Crystal	Case	Method	Remark	Projectile depth at 34.1 fs [angstrom]	Projectile depth at 44.4 fs [angstrom]	Projectile depth at 140.9 fs [angstrom]	Projectile depth at 251.8 fs [angstrom]	Projectile depth at 338 fs [angstrom]	Projectile depth at 456.8 fs [angstrom]
(100)-oriented Si slab with a 2×1 reconstruction and every dimer atom singly terminated by F	one impact of a neutral 25 eV Cl atom, incident along the normal, aimed at a point 0.1 Å from the highest Si atom, on a line that passes 0.59 Å from F 1.5 Å above the top and 0.10 Å from Si at the top, slab at 0 K, depths below the host's highest atom, negative above it	r²SCAN molecular dynamics	one trajectory, not a mean	-1.63	-1.12	0.35	-0.74	-2.22	-1.66